Within SevenNet-0 (machine-learned potential), a V_Ag^× center in monoclinic Au3Ag (No. 12) (36-site supercell, μ_Au at the Au-rich limit) is found to have a defect formation energy of 0.31 eV. Within MACE-MPA-0 (machine-learned potential), CdSnP2 (R3m) is found to have a lowest optical phonon frequency at Γ (imaginary shown as negative) of 52.12 cm-1. monoclinic TiNbAl6 (No. 12) was studied in PBE, where its E_form equals -0.42 eV per atom. Within RPBE, orthorhombic CoNi2Si6(001) surface (No. 71) (film 17.0 angstroms in thickness) is found to have a DOS within ~0.2 eV of E_F of 0.167 states/eV per atom. A Cd_As center in trigonal K2As2SnS6 (No. 147) (1 out of 6) was studied in PBEsol, where its unit cell dimension a equals 6.561 Å, its lattice parameter c equals 7.377 Å, its average distance from the dopant site to its 3 nearest neighbors equals 2.579 Å and its relative change in mean atomic volume equals -1.158 %. Within LDA, Zn substituting for Pt in pyrite-type PtBi2 (Pa-3) (25% Zn) is found to have a DOS within ~0.4 eV of E_F of 0.515 states/eV per atom. Within PBE, orthorhombic HfV3 (No. 65) is found to have an E_form of 0.18 eV per atom. A H_i^× center in orthorhombic BC2As (No. 25) (+1% biaxial (100) strain, 32-atom supercell, elemental reference states) was studied in PBE (remark: doubtful: it includes the strain energy of another functional's geometry), where its defect formation energy equals 0.17 eV. rhombohedral scandium aluminate(11-20) surface (No. 161) (film 10.1 angstroms in thickness) was studied in PBEsol, where its valence band maximum below the vacuum level equals 6.67 eV. A 2D form of tetragonal ZnSn3O4 (No. 107) (number of layers: 2) was studied in B3LYP, where its theoretical band gap E_g equals 2.75 eV. orthorhombic Ga2Al2Sb3As (No. 42) was studied in PET-MAD-S 1.6 (machine-learned potential), where its bulk modulus K equals 54 GPa. Within MACE-MPA-0 (machine-learned potential), a neutral O vacancy (5-fold site) in HgBa2CuO4 (P4/mmm) (32-atom cell, from the pure elements) is found to have a defect formation energy of 2.54 eV.